| Formula | Space group | System | Functional | Remark | Formation energy [eV] |
|---|---|---|---|---|---|
| Sn3Ca4GeN8 | R-3m, #166 | neutral Vac_N (next to 3 Ca and 3 Sn), 32-atom cell, chemical potentials of the pure elements | HSE06 | doubtful: it includes the strain energy of another functional's geometry | 2.9 |
| Cd7HgS4Se4 | P1 | neutral Cd vacancy (site 2 of 7), 32-atom cell, from the pure elements | PET-MAD-S 1.6 (machine-learned potential) | - | 3.9 |
| PdNa2Cl6 | - | neutral Na_Pd in a sheet, 36-atom cell, chemical potentials of the pure elements | HSE06 | doubtful: it includes the strain energy of another functional's geometry | 3.7 |
| Zr3TiMoC5 | Cm | neutral B interstitial, 30-atom cell, from the pure elements | PET-OMAD-S (machine-learned potential) | - | 0.6 |